Crystal; Symmetry; Case; Functional; Remark; Result
a-Nb0.9Si0.1O2.45 on top of ML MoSe2; -; -; DFT-r2SCAN; "a learned potential made the glass; this method failed its lab check"; "insulator density 3.742 g/cm3; ε_inf (insulator) 3.997"
CaMg2(PO4)2; P-3, #147; at 300 K; DFT-r2SCAN; -; "frequency at which the normalised accumulated lattice thermal conductivity reaches 50% 75 cm-1; frequency at which the normalised accumulated lattice thermal conductivity reaches 90% 227 cm-1"
Pd5Pt4Au; P4/mmm, #123; 197Au Mössbauer parameters; DFT-r2SCAN; -; "Mössbauer quadrupole splitting of gold 0.19 mm/s; electric field gradient (EFG) V_zz at gold nuclei 1.78 ×10²¹ V/m²; gold electric field gradient (EFG) asymmetry parameter 0.00"
KNiCoF6; C2; -; r²SCAN+U; -; "avg. Bader vol. (K) 20.4 Å^3; avg. Bader vol. (Ni) 8.9 Å^3; avg. Bader vol. (Co) 7.3 Å^3; avg. Bader vol. (F) 15.4 Å^3"
C12H12Br2MnN4O2; C2/c, #15; -; r²SCAN + spin-orbit coupling; -; "m_orb(Mn) for M ∥ [−0.77 −0.03 1] 0.010 μB; m_orb(Mn) for M ∥ [−0.05 1 0] 0.005 μB"
Ba2RhOF6; Cc, #9; -; r²SCAN shifted to the HSE06 gap; -; direct-transition absorption coefficient α(589 nm) 41 per μm
Sc2ZrNi9; P63/mmc, #194; -; r²SCAN + spin-orbit coupling; -; "orbital moment μ_L of Sc for spins parallel to the c axis -0.002 μB; orbital moment μ_L of Zr for spins parallel to the c axis -0.003 μB; orbital contribution to the Sc magnetic moment with spins oriented along the a axis -0.002 μB; orbital contribution to the Zr magnetic moment with spins oriented along the a axis -0.003 μB"
Ti2TaAu; P4/mmm, #123; 197Au Mössbauer parameters; DFT-r2SCAN; -; "Mössbauer quadrupole splitting of gold -3.11 mm/s; electric field gradient (EFG) V_zz at gold nuclei -29.3 ×10²¹ V/m²; gold electric field gradient (EFG) asymmetry parameter 0.00"